Calculations on a near-interface Ge dangling bond with three Ge back-bonds at GeO2/Ge(001) (0.9 Å into the Ge from interface 1, total charge 0, reaction: Ge-H + H2O → Ge-OH + H2) with HISS (remark: one path at one site in one model; the products have a lower arrangement; not checked against measurements) yield an energy of the reaction end point, taking the isolated charge-neutral passivated site plus H2O(g) as zero of 1.08 eV.